* low-cristobalite SiO2(101) with 4.9 OCH3 per square nanometre, etch step (*O)3Si(OCH3) + HCl(g) → (*O)2SiCl(OCH3) + *OH (HCl breaking the Si-O back bond), 1.63 nm² cell: HSE06-D3(BJ)//r2SCAN+rVV10 with a CCSD(T) cluster correction (remark: r2SCAN+rVV10 missed its lab check on barriers) barrier height ΔE‡ above the adsorbed pre-reaction complex 1.70 eV, transition-state energy relative to the separated reactants 1.39 eV, backward barrier 0.14 eV, overall reaction barrier, taken as the greatest climb from any state to one after it 1.70 eV